Simulation summary

intermetallic FeAuAl₂ in P4/mmm was studied in r²SCAN, where its CIELAB lightness L* equals 76, its a* equals 4, its CIE 1976 b* coordinate equals 1 and its chroma C* equals 5.
Within r²SCAN+rVV10, C₁₂H₁₃BrO₃ in P2₁ is found to have an electron density-of-states effective mass of 10 m₀, a conduction-band effective DOS at 300 K of 7.9e+20 cm^-3, an energy separation between the two lowest conduction bands of 0.00 eV, a mh* of 10 m₀, a valence band DOS mass of 15 m₀ and an effective density of states in the valence band at 300 K of 1.4e+21 cm^-3.
rubidium titanium oxide (Rb₂Ti₂O₅) in C2/m was studied in r²SCAN, where its energy offset between the first and second valence bands equals 0.07 eV.
Within r²SCAN shifted to the HSE06 gap, strontium titanium iridium oxide (Sr₄Ti₃IrO₁₂) in P4/m is found to have a long-wavelength index of refraction of 2.47, an optical permittivity ε_opt of 6.09, a refractive index at a wavelength of 589 nm of 3.50, a double refraction at long wavelengths of 0.205, a birefringence Δn at 589 nm of 1.460 and a direct absorption onset at α = 1 μm⁻¹ of 2.12 eV.
thallium chromium neptunium selenide (Tl₃Cr₂NpSe₆) in C2/m was studied in r²SCAN+rVV10, where its net magnetization equals 0.8 Bohr magnetons per atom.
Within r²SCAN+rVV10, C20H34N4O4S2 in P-1 is found to have a 2p orbital population per N atom (occupied states) of 3.8, an occupied N 2p band centre relative to the VBM of -5.32 eV, a 3p orbital population per S atom (occupied states) of 3.9 and an occupied S 3p band centre relative to the VBM of -3.79 eV.
Within HSE, Ca₃Mn₂Si₄O₁₄ in C2/c is found to have a calculated minimum vertical gap between the valence and conduction bands of 3.79 eV.
VBO4 in P-1 was studied in r²SCAN, where its r2SCAN band gap without spin-orbit coupling equals 2.97 eV.
Within r²SCAN+U, LiNiF4 in P21/c is found to have an energy above the convex hull of 4 meV atom⁻¹ and a theoretical density of 3.87 g/cm^3.
intermetallic Ti₂FeIr in P4/mmm was studied in r²SCAN, where its elastic constant C11 equals 298 GPa, its elastic constant C12 equals 120 GPa, its elastic constant C13 equals 131 GPa, its elastic constant C33 equals 321 GPa, its elastic constant C44 equals 91.4 GPa and its elastic constant C66 equals 77.8 GPa.
NiFe₅(PO₄)₆ in P1 was studied in r²SCAN+U shifted to the HSE06 gap, where its 589 nm refractive index along an indicatrix axis inclined at 56° to b equals 1.25, its refractive index at 589 nm for light polarized at 46° to a equals 1.60 and its n (λ = 589 nm, E at 31° to c) equals 1.79.
Ba4Ti2IrO10 in Cmce was studied in r²SCAN shifted to the HSE06 gap, where its long-wavelength index of refraction equals 2.15, its optical permittivity ε_opt equals 4.60, its refractive index at a wavelength of 589 nm equals 2.22, its double refraction at long wavelengths equals 0.120, its birefringence Δn at 589 nm equals 0.131 and its direct absorption onset at α = 1 μm⁻¹ equals 2.36 eV.
rubidium lithium vanadium sulfide (RbLi₂VS₄) in Ama2 was studied in r²SCAN+rVV10, where its mean Rb Bader volume equals 29.8 Å^3, its mean Li Bader volume equals 3.6 Å^3, its mean V Bader volume equals 9.6 Å^3 and its mean S Bader volume equals 37.5 Å^3.
Cs2LiBaBr5 in Cmc21 was studied in r²SCAN+rVV10, where its energy offset between the first and second valence bands equals 0.00 eV.
Within r²SCAN+rVV10, LiGa(BO₃)(OH)·H₂O in Cc is found to have a cell volume per atom of 11 A^3/atom.
Within r²SCAN, intermetallic YbRhIn in Pnma is found to have an enthalpy of formation of -0.7 eV atom⁻¹.